| Formula | Method | Remark | Hopping diffusion barrier in the easiest direction [eV] |
|---|---|---|---|
| isolated Ru adatom on 2 ML of pseudomorphic Ru on Cu(111) | PBEsol | not checked against measurements; a lower route may have been missed; the adatom is partly embedded, or the surface buckles under it; probably depends on the cell's size; functionals disagree on its spin; the added element's arrangement is assumed | 0.682 |